Calculations on the recoil ejection of SiHCl from the surface of HCl/Si(100) at a coverage of 5.1 HCl per nm² (starting from the clean p(2×2) buckled-dimer surface) (recoil group: whole SiHCl, direction: outward normal, Si-Si bonds to surface: 2, depth of group's Si below highest atom: 1.93 Å, cell: 1.18 nm², temperature: 0 K) with r²SCAN molecular dynamics (remark: not checked against measurements) yield an estimated outward translational kinetic energy of emitted SiHCl far from the surface, given a recoil of 6.046 eV of 0.03 eV and an estimated outward translational kinetic energy of emitted SiHCl far from the surface, given a recoil of 6.379 eV of 0.40 eV.